Computed values

We ran PBEsol on Rb2KNa3F6 (space group C2, no. 5) and found that its highest zone-centre vibration of the computed cell is 356.8 cm⁻¹. We ran r2SCAN+D4 on ordered NaBeAs0.25P0.75 (space group I4mm, no. 107) and found that its static dielectric constant is 12.0. We ran r2SCAN+D3(BJ) on Hf3S2Se3Te (space group P3m1) (-1.6% biaxial strain in the (0001) plane) and found that its volume is 24.5 Å³/atom. We ran PBEsol on FeB-type manganese monoboride (space group Pnma, no. 62) (-2% biaxial strain in the (100) plane) and found that its lowest optical phonon at the zone centre (negative if imaginary) is 238.3 cm⁻¹. When ScRu3C (space group Pm-3m, no. 221) is calculated with PBEsol, the density of states within about 0.2 eV of the Fermi level is 0.724 states/eV per atom, the Drude plasma energy (mean over directions) is 4.178 eV and the resistivity times mean free path, ρλ (mean over directions) is 12.77 10⁻¹⁶ Ω m². We ran optB88-vdW on lead diselenide (PbSe2) (space group I4/mcm, no. 140) (-1.5% uniaxial strain along [100]) and found that its lowest optical phonon at the zone centre (negative if imaginary) is -29.52 cm⁻¹. We ran GFN1-xTB (tight binding) on TaPt8 (space group I4/mmm, no. 139) and found that its lowest optical phonon at the zone centre (negative if imaginary) is 69.05 cm⁻¹. When ordered GeSe0.5Te0.5 (space group R3m, no. 160) (+3% biaxial strain in the (0001) plane, other dimensions held) is calculated with r2SCAN+rVV10, the energy relative to the unstrained cell is 14.61 meV/atom and the mean in-plane stress, positive in tension is 2.826 GPa. When Ta4AuSiC2 (space group P-6m2) is calculated with PBEsol, the formation energy is -0.55 eV/atom. When ScSbO4 (space group P21/c, no. 14) is calculated with G0W0+BSE, the refractive index at 589 nm with excitons is 1.977. When weberite strontium pyroantimonate is calculated with HSE06, the formation energy is -2.15 eV/atom. We ran vdW-DF-cx on ordered Ti0.5Zr0.5Zn (space group Fm-3m, no. 225) and found that its volume is 16.5 Å³/atom. When Sr3Sc2O5S (space group P4/mmm, no. 123) (+1.5% biaxial strain in the (001) plane) is calculated with PET-MAD-S 1.6 (machine-learned potential), the volume is 16.4 Å³/atom. When ordered CuZn0.5Cd0.5VO4 (space group C2/m, no. 12) (+4.5% biaxial strain in the (001) plane) is calculated with PET-OMat-S (machine-learned potential), the energy relative to the unstrained cell is 23.50 meV/atom and the mean in-plane stress, positive in tension is 6.446 GPa. When Y6C3Se2S (space group C2/m, no. 12) (+1% biaxial strain in the (001) plane) is calculated with r2SCAN+D3(BJ)-ATM, the volume is 19.9 Å³/atom. When half-Heusler HfIrAs (space group F-43m, no. 216) is calculated with SCAN+rVV10, the calculated band gap is 0.00 eV. We ran TASK on Sr4ZnCuO6 (space group C2/m) and found that its largest spin moment on one atom is 0.555 μB. We ran revTPSS on Ti2MoPd (space group P4/mmm, no. 123) and found that its formation energy is -0.42 eV/atom. We ran PBEsol on MgAl2Se4 (space group P-42m, no. 111) and found that its static dielectric constant is 8.4. When Ge4S5O3 (space group P1, no. 1) is calculated with r2SCAN+rVV10, the volume is 20.0 Å³/atom. We ran PBEsol on Ti7TaC4 (space group R3m, no. 160) and found that its bulk modulus is 152 GPa. We ran AM05 on magnesium gallium selenide (MgGa2Se4) (space group Fd-3m, no. 227) and found that its volume is 22.8 Å³/atom. We ran LDA on molybdenum diphosphide (MoP2) (space group C2/m, no. 12) (remark: doubtful: it includes the strain energy of another functional's geometry) and found that its formation energy is -0.61 eV/atom. When GeSe (space group P3m1) is calculated with rVV10, the lowest optical phonon at the zone centre (negative if imaginary) is 161.6 cm⁻¹.